Computed values

zinc-blende cadmium(II) selenide (F-43m), Cu-on-Cd substitution, 1-in-16 replacement by GGA-PBE (remark: doubtful) → net spin moment of the cell 0.994 μB
LiZnP (F-43m), neutral Li vacancy, 24-atom cell by PBE+D3(BJ) (remark: doubtful) → net spin moment of the cell 0.064 μB, largest spin moment on one atom 0.008 μB
AlGaCl6, Pb-on-Ga substitution in a sheet, 1-in-4 replacement by GGA-PBE → net spin moment of the cell 1 μB, largest spin moment on one atom 0.206 μB
Al2PAs (R3m), neutral As-site vacancy, biaxially strained by +1.2% in the (0001) plane ({111} in cubic notation), cell of 52 atoms by PBEsol0 → net spin moment of the cell 1 μB, largest spin moment on one atom 0.116 μB
CaBe2As2 (P-3m1), neutral As vacancy, 45-atom cell by HSE (remark: doubtful) → net spin moment of the cell 1 μB
WMoSSe3 (P3m1), neutral W vacancy, under -2% of biaxial strain in the (0001) plane, 24-atom cell by PBE+D3(BJ) (remark: doubtful: the moment doesn't fit the electron count, so bands are partly filled on this k-mesh) → net spin moment of the cell 1.126 μB, largest spin moment on one atom 0.167 μB
thortveitite-type indium digermanate, N-on-O substitution (site 2 of 3), 14.3% N substitution by GGA-PBE → net spin moment of the cell 1 μB
indium gallium zinc oxide (InGaZnO4) (R3m), neutral In-site vacancy, 28-site supercell by GGA-PBEsol → net spin moment of the cell 3 μB, largest spin moment on one atom 0.441 μB
zinc-blende BP (F-43m), neutral B vacancy, 54-atom cell by rSCAN (remark: doubtful) → net spin moment of the cell 0.163 μB, largest spin moment on one atom 0.016 μB
Hf2S3Se (P3m1), neutral Se-site vacancy, 24-site supercell by r2SCAN+D3(BJ) → net spin moment of the cell 0.000 μB, largest spin moment on one atom 0.000 μB
ZnTlGaO4 (R3m), Fe-on-Zn substitution, 1-in-4 replacement by PBEsol+U (remark: doubtful: the moment doesn't fit the electron count, so bands are partly filled on this k-mesh) → net spin moment of the cell 4.875 μB, largest spin moment on one atom 4.125 μB
aluminium trifluoride (AlF3) (Pm-3m), Zn-on-Al substitution, 11.1% Zn substitution by GGA-PBE → net spin moment of the cell 1 μB, largest spin moment on one atom 0.180 μB
eitelite Na2MgC2O6, P-on-O substitution, 1-in-24 replacement by GGA-PBE → net spin moment of the cell 1 μB, largest spin moment on one atom 0.186 μB
β-bismuth tetratitanate, P-on-O substitution (site 2 of 6), 9.09% P substitution by PW91 (remark: doubtful) → net spin moment of the cell 1 μB, largest spin moment on one atom 0.235 μB
Zn2SSe (P3m1), Fe substituting for Zn (next to 3 S and 1 Se), under +3% of biaxial strain in the (0001) plane, 1 in 18 by r²SCAN → net spin moment of the cell 4 μB, largest spin moment on one atom 3.485 μB
InGa3Se4 (P3m1), Zn-on-Ga substitution (site 3 of 3), 1-in-12 replacement by PBE+D3(BJ) (remark: doubtful: the moment doesn't fit the electron count, so bands are partly filled on this k-mesh) → net spin moment of the cell 0.554 μB, largest spin moment on one atom 0.023 μB